anatase-type TiO$_{2}$ with 1 Mg on the Ti sublattice and 1 Mg in interstitial positions per 8 formula units, relaxed to zero stress, lowest-energy configuration sampled by HSE06 on r²SCAN+rVV10 geometries (remark: the same calculation in r2SCAN+rVV10 missed its lab check; these methods wrongly put other TiO2 phases below rutile) -> ΔE vs. rutile -44.9 meV per formula unit
baddeleyite-type TiO2 with 4 Hf for Ti in 8 formula units, one quasi-random realization, no residual stress by HSE06 on r²SCAN+rVV10 geometries (remark: not checked against measurements; functionals give different forms of the baddeleyite-type cell; these methods wrongly put other TiO2 phases below rutile; the baddeleyite-type cell's phonons weren't tested) -> ΔE vs. rutile -31.0 meV per formula unit
anatase TiO$_{2}$ with 2 Ti replaced by Si in a supercell of 8 formula units, one quasi-random realization, no residual stress by LDA (remark: the same calculation in r2SCAN+rVV10 missed its lab check; these methods wrongly put other TiO2 phases below rutile) -> ΔE vs. rutile -14.1 meV per formula unit
α-PbO$_{2}$-type (TiO$_{2}$)_8 cell with La occupying 1 and Sb occupying 1 of the Ti positions, relaxed to zero stress, lowest-energy configuration sampled by r²SCAN+rVV10 (remark: this method missed its lab check; the rutile cell is partly reconstructed; functionals give different forms of the rutile cell; the α-PbO2-type cell is partly reconstructed; these methods wrongly put other TiO2 phases below rutile; the α-PbO2-type cell's phonons weren't tested) -> ΔE vs. rutile -93.4 meV per formula unit
α-PbO$_{2}$-type (TiO$_{2}$)_16 cell with Al occupying 1 and Ta occupying 1 of the Ti positions, relaxed to zero stress, lowest-energy configuration sampled by LDA (remark: the same calculation in r2SCAN+rVV10 missed its lab check; these methods wrongly put other TiO2 phases below rutile; the α-PbO2-type cell's phonons weren't tested) -> ΔE vs. rutile -21.9 meV per formula unit
anatase-phase TiO$_{2}$ with 1 Er substituted for Ti and 1 H inserted interstitially in a cell of 8 formula units, relaxed to zero stress, lowest-energy configuration sampled by LDA (remark: the same calculation in r2SCAN+rVV10 missed its lab check; these methods wrongly put other TiO2 phases below rutile) -> ΔE vs. rutile -18.4 meV per formula unit
brookite TiO2 with 4 Al for Ti and 4 Sb for Ti in 8 formula units, relaxed to zero stress, lowest-energy configuration sampled by PBEsol (remark: the same calculation in r2SCAN+rVV10 missed its lab check; these methods wrongly put other TiO2 phases below rutile; the brookite cell's phonons weren't tested) -> ΔE vs. rutile 119.4 meV per formula unit
substitutionally doped TiO$_{2}$ (α-PbO$_{2}$ prototype, 8 formula units) with Sc occupying 2 of the Ti sites and Cl occupying 2 of the O sites, relaxed to zero stress, lowest-energy configuration sampled by r²SCAN+rVV10 (remark: this method missed its lab check; the α-PbO2-type cell is partly reconstructed; these methods wrongly put other TiO2 phases below rutile; the α-PbO2-type cell's phonons weren't tested) -> ΔE vs. rutile -10.0 meV per formula unit